Simulation summary

Q: What does PBEsol on r2SCAN geometries give for the model's 12 Ti atoms bonded to four Al, one C and one O in the electrode in a stack of Ti3AlC(001)/m-HfO2(001)/Ti3AlC(001) stack (remark: atoms' shifts narrowly missed their lab check; one small model of the interface; the stack's own moments are left out)?
A: The mean initial-state Ti 2p binding energy shift relative to the electrode-interior average is 0.41 eV, the lowest Ti 2p binding energy shift in the initial-state approximation, relative to the average binding energy in the electrode interior is 0.25 eV and the maximum initial-state Ti 2p core-level shift relative to the mean line inside the electrode is 0.53 eV.